With r2SCAN, we obtain for orthorhombic IrNi4Zn3 in #51 an average Bader charge of Ni of -0.07 e, an average Bader charge of Ir of -0.70 e and an average Bader charge of Zn of 0.32 e.
Calculations on triclinic C19H18N2 in #2 with r2SCAN+rVV10 yield an average Bader charge of C of 0.10 e, an average Bader charge of H of 0.04 e and an average Bader charge of N of -1.29 e.
With r2SCAN+U+rVV10, we obtain for Fe2O(SO4)2·7H2O in P-1 an average Bader charge of Fe of 2.01 e, an average Bader charge of H of 0.65 e, an average Bader charge of S of 4.09 e and an average Bader charge of O of -1.33 e.
With r2SCAN+rVV10, we obtain for monoclinic AuS3Sb in #14 an average Bader charge of Au of 0.43 e, an average Bader charge of Sb of 1.25 e and an average Bader charge of S of -0.56 e.
Calculations on hexagonal InLa2 in #187 with r2SCAN yield an average Bader charge of La of 0.89 e and an average Bader charge of In of -1.79 e.
Calculations on orthorhombic TlHCO2 in #52 with r2SCAN yield an average Bader charge of Tl of 0.79 e, an average Bader charge of H of 0.06 e, an average Bader charge of C of 1.70 e and an average Bader charge of O of -1.27 e.
Calculations on tetragonal Al4Au3La2Ni in #115 with r2SCAN yield an average Bader charge of La of 1.59 e, an average Bader charge of Ni of -1.19 e, an average Bader charge of Au of -2.68 e and an average Bader charge of Al of 1.51 e.
With r2SCAN, we obtain for Na4Zn2GeSi in Amm2 an average Bader charge of Na of 0.80 e, an average Bader charge of Zn of -0.26 e, an average Bader charge of Ge of -1.38 e and an average Bader charge of Si of -1.29 e.
Calculations on orthorhombic Ba4Cu3In in #25 with r2SCAN yield an average Bader charge of Ba of 1.02 e, an average Bader charge of Cu of -0.99 e and an average Bader charge of In of -1.11 e.
Calculations on trigonal Ag3CsSSe in #156 with r2SCAN+rVV10 yield an average Bader charge of Cs of 0.81 e, an average Bader charge of Ag of 0.19 e, an average Bader charge of Se of -0.62 e and an average Bader charge of S of -0.75 e.
Calculations on monoclinic Ag2Au6Cu in #12 with r2SCAN yield an average Bader charge of Cu of 0.43 e, an average Bader charge of Ag of 0.24 e and an average Bader charge of Au of -0.15 e.
Calculations on orthorhombic CuRuZn4 in #65 with r2SCAN yield an average Bader charge of Ru of -0.71 e, an average Bader charge of Cu of -0.21 e and an average Bader charge of Zn of 0.23 e.
Calculations on Ti3NiZn2 in P4/mmm with r2SCAN yield an average Bader charge of Ti of 1.17 e, an average Bader charge of Ni of -1.38 e and an average Bader charge of Zn of -1.06 e.
With r2SCAN+rVV10, we obtain for La3PSe2 in C2/m an average Bader charge of La of 1.60 e, an average Bader charge of P of -1.90 e and an average Bader charge of Se of -1.45 e.
With r2SCAN, we obtain for monoclinic Pt2Sn2Sr in #12 an average Bader charge of Sr of 1.47 e, an average Bader charge of Pt of -1.10 e and an average Bader charge of Sn of 0.37 e.
Calculations on cubic Cs2I6IrK in #225 with r2SCAN+rVV10 yield an average Bader charge of Cs of 0.85 e, an average Bader charge of K of 0.80 e, an average Bader charge of Ir of 0.27 e and an average Bader charge of I of -0.46 e.
Calculations on monoclinic Ga2KO6V in #15 with r2SCAN yield an average Bader charge of K of 0.87 e, an average Bader charge of Ga of 2.00 e, an average Bader charge of V of 2.28 e and an average Bader charge of O of -1.19 e.
With r2SCAN, we obtain for orthorhombic Ga5Ru6V in #71 an average Bader charge of V of 1.25 e, an average Bader charge of Ru of -0.63 e and an average Bader charge of Ga of 0.51 e.
Calculations on triclinic C7H11NNiO8 in #2 with r2SCAN+U+rVV10 yield an average Bader charge of N of -1.32 e, an average Bader charge of H of 0.49 e, an average Bader charge of Ni of 1.39 e, an average Bader charge of C of 0.66 e and an average Bader charge of O of -1.26 e.
Calculations on monoclinic Cl4KLiPb in #11 with r2SCAN+rVV10 yield an average Bader charge of K of 0.87 e, an average Bader charge of Li of 0.89 e, an average Bader charge of Pb of 1.34 e and an average Bader charge of Cl of -0.78 e.
With r2SCAN+rVV10, we obtain for monoclinic Cl3I2Tl5 in #12 an average Bader charge of Tl of 0.67 e, an average Bader charge of I of -0.60 e and an average Bader charge of Cl of -0.72 e.
With r2SCAN+rVV10, we obtain for Na2ZnGeSe4 in I-4 an average Bader charge of Na of 0.86 e, an average Bader charge of Zn of 0.82 e, an average Bader charge of Ge of 1.07 e and an average Bader charge of Se of -0.90 e.
With r2SCAN, we obtain for monoclinic Ba3GaIr2 in #14 an average Bader charge of Ba of 1.12 e, an average Bader charge of Ir of -1.52 e and an average Bader charge of Ga of -0.33 e.
With r2SCAN+rVV10, we obtain for orthorhombic Cl5GdK2 in #62 an average Bader charge of K of 0.86 e, an average Bader charge of Gd of 2.11 e and an average Bader charge of Cl of -0.77 e.